First-principles data

Formula  Space group  System  Functional  Remark  Formation energy [eV]
ordered In<sub>0.625</sub>Ga<sub>0.375</sub>Te<sub>0.5</sub>Se<sub>0.5</sub>  Cm  neutral antisite gallium on the indium sublattice (site 1 of 5), 48-atom cell, chemical potentials of the pure elements  HSE06+D3(BJ)  doubtful: it includes the strain energy of another functional's geometry  0.2
Rb<sub>2</sub>LaBiS<sub>4</sub>  P2/m  neutral sulfur vacancy (next to 1 Bi and 2 La), 32-atom cell, chemical potentials of the pure elements  HSE06  -  3.3
NaSeAsS  Cc  neutral antisite sulfur on the selenium sublattice, 32-atom cell, chemical potentials of the pure elements  LDA  doubtful: it includes the strain energy of another functional's geometry  -0.3
BaGdO<sub>3</sub>  R-3c  neutral gadolinium vacancy, 30-atom cell, chemical potentials of the pure elements  r²SCAN  doubtful: it includes the strain energy of another functional's geometry  13.7
Zr3NbC2N2  R-3m  neutral Zr vacancy (next to 3 C and 3 N), 32-atom cell, from the pure elements  r2SCAN+SOC  -  4.6
SiAs  -  neutral As-on-Si antisite (site 2 of 3) in a sheet, 36-atom cell, As-rich  r²SCAN  -  1.1
CdFe2O4  I41/amd  neutral Cd vacancy, 28-atom cell, from the pure elements  r²SCAN  -  4.1
MgCd<sub>2</sub>Zn<sub>3</sub>Te<sub>6</sub>  Pmm2  neutral zinc vacancy (site 2 of 3), 24-atom cell, chemical potentials of the pure elements  r2SCAN+D3(BJ)-ATM  -  2.8
InCr<sub>3</sub>VTe<sub>8</sub>  R3m  neutral tellurium vacancy (next to 3 Cr and 1 In), 26-atom cell, chemical potentials of the pure elements  GGA-PBEsol  -  1.6
CaIr2SiGe  P4/nmm  neutral Ge-on-Si antisite, 30-atom cell, from the pure elements  PET-OMAD-S (machine-learned potential)  -  0.8
MgSc2MoO6  R3  neutral Sc interstitial, 40-atom cell, from the pure elements  LDA  doubtful: it includes the strain energy of another functional's geometry  -1.7
Co<sub>2</sub>GaGe  Fm-3m  neutral germanium vacancy, 32-atom cell, chemical potentials of the pure elements  BEEF-vdW  doubtful: it includes the strain energy of another functional's geometry  0.7